Computed values

We ran r²SCAN+rVV10 shifted to the HSE06 gap on trigonal TlNpCl6 (P-31c, No. 163) and found that its calculated absorption onset relative to the band gap is 0.24 eV, its lowest photon energy with direct absorption coefficient α_dir ≥ 10 μm⁻¹ is 2.85 eV, its linear absorption coefficient (direct transitions, 589 nm) is 0.10 per μm and its ideal PCE at 0.5 μm absorber thickness (direct transitions only) is 16.3 %. We ran r²SCAN+rVV10 shifted to the HSE06 gap on triclinic C12H9Br2IN2Zn (P-1, No. 2) and found that its calculated absorption onset relative to the band gap is 0.07 eV, its lowest photon energy with direct absorption coefficient α_dir ≥ 10 μm⁻¹ is 2.86 eV, its linear absorption coefficient (direct transitions, 589 nm) is 0.00 per μm and its ideal PCE at 0.5 μm absorber thickness (direct transitions only) is 9.0 %. We ran r²SCAN+rVV10 shifted to the HSE06 gap on monoclinic AgCuGa2Te2Se2 (C2, No. 5) and found that its calculated absorption onset relative to the band gap is 0.06 eV, its lowest photon energy with direct absorption coefficient α_dir ≥ 10 μm⁻¹ is 2.24 eV, its linear absorption coefficient (direct transitions, 589 nm) is 7.2 per μm and its ideal PCE at 0.5 μm absorber thickness (direct transitions only) is 30.9 %. When AgCrSnSe3 (Cmcm) is calculated with r²SCAN shifted to the HSE06 gap, the calculated absorption onset relative to the band gap is 0.50 eV, the lowest photon energy with direct absorption coefficient α_dir ≥ 10 μm⁻¹ is 1.77 eV, the linear absorption coefficient (direct transitions, 589 nm) is 22 per μm and the ideal PCE at 0.5 μm absorber thickness (direct transitions only) is 19.2 %. When triclinic Ca4TiN4 (P-1, No. 2) is calculated with r²SCAN shifted to the HSE06 gap, the calculated absorption onset relative to the band gap is 0.46 eV, the lowest photon energy with direct absorption coefficient α_dir ≥ 10 μm⁻¹ is 3.19 eV, the linear absorption coefficient (direct transitions, 589 nm) is 0.00 per μm and the ideal PCE at 0.5 μm absorber thickness (direct transitions only) is 5.3 %. We ran r²SCAN+rVV10 shifted to the HSE06 gap on Cs4Ti3S14 (C2/c) and found that its calculated absorption onset relative to the band gap is 0.00 eV, its lowest photon energy with direct absorption coefficient α_dir ≥ 10 μm⁻¹ is 2.36 eV, its linear absorption coefficient (direct transitions, 589 nm) is 0.00 per μm and its ideal PCE at 0.5 μm absorber thickness (direct transitions only) is 16.6 %. When tetragonal Cs3Pd2Br7 (I4/mmm, No. 139) is calculated with r²SCAN+rVV10 shifted to the HSE06 gap, the calculated absorption onset relative to the band gap is 0.39 eV, the lowest photon energy with direct absorption coefficient α_dir ≥ 10 μm⁻¹ is 1.62 eV, the linear absorption coefficient (direct transitions, 589 nm) is 70 per μm and the ideal PCE at 0.5 μm absorber thickness (direct transitions only) is 21.1 %. We ran r²SCAN+rVV10 shifted to the HSE06 gap on orthorhombic UIBr2 (Cmcm, No. 63) and found that its calculated absorption onset relative to the band gap is 0.05 eV, its lowest photon energy with direct absorption coefficient α_dir ≥ 10 μm⁻¹ is 2.19 eV and its ideal PCE at 0.5 μm absorber thickness (direct transitions only) is 27.4 %.